First-principles data

We ran r²SCAN+D4 on CdI2-type hafnium(IV) telluride and found that its bulk elastic modulus is 25 GPa.
We ran r²SCAN on MgBeAl2Si2N6 (P1) and found that its cell volume per atom is 9.8 Å^3/atom.